formula & symmetry & theory & result \\
\hline
La2YAg5 & I4/mmm & DFT-r2SCAN & absorptive part of the interband relative permittivity at 3 eV 7.5; absorptive part of the interband relative permittivity at 5 eV 5.4 \\
NbCo4Au & F-43m & DFT-r2SCAN & absorptive part of the interband relative permittivity at 0.5 eV 98; absorptive part of the interband relative permittivity at 0.75 eV 47; absorptive part of the interband relative permittivity at 1 eV 47; absorptive part of the interband relative permittivity at 1.25 eV 40; absorptive part of the interband relative permittivity at 1.5 eV 38; absorptive part of the interband relative permittivity at 2 eV 24 \\
CaCo2ZnGe2 & P-3m1 & DFT-r2SCAN & absorptive part of the interband relative permittivity at 3 eV 7.5; absorptive part of the interband relative permittivity at 5 eV 7.9 \\
TaNbAuZn & Cmm2 & DFT-r2SCAN & absorptive part of the interband relative permittivity at 3 eV 16; absorptive part of the interband relative permittivity at 5 eV 12 \\
Ca3AgAu2 & Cmmm & DFT-r2SCAN & absorptive part of the interband relative permittivity at 3 eV 5.1; absorptive part of the interband relative permittivity at 5 eV 4.8 \\
EuSn3 & Pm-3m & DFT-r2SCAN & absorptive part of the interband relative permittivity at 3 eV 8.9; absorptive part of the interband relative permittivity at 5 eV 5.4 \\
Mg2InN & R-3m & DFT-r2SCAN & absorptive part of the interband relative permittivity at 3 eV 9.0; absorptive part of the interband relative permittivity at 5 eV 4.3 \\
Mg5Zr & P4/mmm & DFT-r2SCAN & absorptive part of the interband relative permittivity at 0.5 eV 38; absorptive part of the interband relative permittivity at 0.75 eV 48; absorptive part of the interband relative permittivity at 1 eV 71; absorptive part of the interband relative permittivity at 1.25 eV 66; absorptive part of the interband relative permittivity at 1.5 eV 41; absorptive part of the interband relative permittivity at 2 eV 27 \\
Ca2Ag5Al4 & Fmmm & DFT-r2SCAN & absorptive part of the interband relative permittivity at 0.5 eV 104; absorptive part of the interband relative permittivity at 0.75 eV 64; absorptive part of the interband relative permittivity at 1 eV 40; absorptive part of the interband relative permittivity at 1.25 eV 27; absorptive part of the interband relative permittivity at 1.5 eV 20; absorptive part of the interband relative permittivity at 2 eV 12 \\
Mo2Al13 & P-1 & DFT-r2SCAN & absorptive part of the interband relative permittivity at 0.5 eV 43; absorptive part of the interband relative permittivity at 0.75 eV 38; absorptive part of the interband relative permittivity at 1 eV 32; absorptive part of the interband relative permittivity at 1.25 eV 34; absorptive part of the interband relative permittivity at 1.5 eV 35; absorptive part of the interband relative permittivity at 2 eV 35 \\
Nb2WFe & P4/mmm & DFT-r2SCAN & absorptive part of the interband relative permittivity at 0.5 eV 61; absorptive part of the interband relative permittivity at 0.75 eV 41; absorptive part of the interband relative permittivity at 1 eV 38; absorptive part of the interband relative permittivity at 1.25 eV 35; absorptive part of the interband relative permittivity at 1.5 eV 27; absorptive part of the interband relative permittivity at 2 eV 29 \\
ordered BaMg2Ga1.5Al0.5 & P-4m2 & DFT-r2SCAN & absorptive part of the interband relative permittivity at 3 eV 14; absorptive part of the interband relative permittivity at 5 eV 3.6 \\
Ca2Mn2N3 & C2/m & DFT-r2SCAN & absorptive part of the interband relative permittivity at 0.5 eV 0.01; absorptive part of the interband relative permittivity at 0.75 eV 8.2; absorptive part of the interband relative permittivity at 1 eV 17; absorptive part of the interband relative permittivity at 1.25 eV 3.9; absorptive part of the interband relative permittivity at 1.5 eV 5.0; absorptive part of the interband relative permittivity at 2 eV 13 \\
Zr3VFe4 & P4/mmm & DFT-r2SCAN & absorptive part of the interband relative permittivity at 0.5 eV 53; absorptive part of the interband relative permittivity at 0.75 eV 32; absorptive part of the interband relative permittivity at 1 eV 25; absorptive part of the interband relative permittivity at 1.25 eV 26; absorptive part of the interband relative permittivity at 1.5 eV 24; absorptive part of the interband relative permittivity at 2 eV 20 \\
Nb4InSnC2 & P-6m2 & DFT-r2SCAN & absorptive part of the interband relative permittivity at 0.5 eV 56; absorptive part of the interband relative permittivity at 0.75 eV 43; absorptive part of the interband relative permittivity at 1 eV 40; absorptive part of the interband relative permittivity at 1.25 eV 23; absorptive part of the interband relative permittivity at 1.5 eV 19; absorptive part of the interband relative permittivity at 2 eV 17 \\
MgAu2Zn5 & Immm & DFT-r2SCAN & absorptive part of the interband relative permittivity at 0.5 eV 63; absorptive part of the interband relative permittivity at 0.75 eV 47; absorptive part of the interband relative permittivity at 1 eV 36; absorptive part of the interband relative permittivity at 1.25 eV 39; absorptive part of the interband relative permittivity at 1.5 eV 33; absorptive part of the interband relative permittivity at 2 eV 20 \\
Mg5PdCu4 & P4/mmm & DFT-r2SCAN & absorptive part of the interband relative permittivity at 3 eV 5.4; absorptive part of the interband relative permittivity at 5 eV 3.2 \\
ordered Hf1.5Zr1.5Sn & Pmmm & DFT-r2SCAN & absorptive part of the interband relative permittivity at 0.5 eV 71; absorptive part of the interband relative permittivity at 0.75 eV 53; absorptive part of the interband relative permittivity at 1 eV 44; absorptive part of the interband relative permittivity at 1.25 eV 37; absorptive part of the interband relative permittivity at 1.5 eV 30; absorptive part of the interband relative permittivity at 2 eV 12 \\
Ba3Ag3Al8 & Immm & DFT-r2SCAN & absorptive part of the interband relative permittivity at 0.5 eV 61; absorptive part of the interband relative permittivity at 0.75 eV 39; absorptive part of the interband relative permittivity at 1 eV 25; absorptive part of the interband relative permittivity at 1.25 eV 25; absorptive part of the interband relative permittivity at 1.5 eV 24; absorptive part of the interband relative permittivity at 2 eV 23 \\
CaRhAl4 & Pmma & DFT-r2SCAN & absorptive part of the interband relative permittivity at 3 eV 19; absorptive part of the interband relative permittivity at 5 eV 7.2 \\
SrCaRh4 & F-43m & DFT-r2SCAN & absorptive part of the interband relative permittivity at 3 eV 9.2; absorptive part of the interband relative permittivity at 5 eV 5.3 \\
Ga12Al6Sn & R-3m & DFT-r2SCAN & absorptive part of the interband relative permittivity at 0.5 eV 286; absorptive part of the interband relative permittivity at 0.75 eV 158; absorptive part of the interband relative permittivity at 1 eV 105; absorptive part of the interband relative permittivity at 1.25 eV 69; absorptive part of the interband relative permittivity at 1.5 eV 50; absorptive part of the interband relative permittivity at 2 eV 27 \\
Ag3GeTe4 & I-42m & r2SCAN+rVV10 & absorptive part of the interband relative permittivity at 0.5 eV 15; absorptive part of the interband relative permittivity at 0.75 eV 11; absorptive part of the interband relative permittivity at 1 eV 4.8; absorptive part of the interband relative permittivity at 1.25 eV 4.7; absorptive part of the interband relative permittivity at 1.5 eV 6.4; absorptive part of the interband relative permittivity at 2 eV 4.6 \\
SrLaAuSi3 & Fmmm & DFT-r2SCAN & absorptive part of the interband relative permittivity at 3 eV 14; absorptive part of the interband relative permittivity at 5 eV 7.9 \\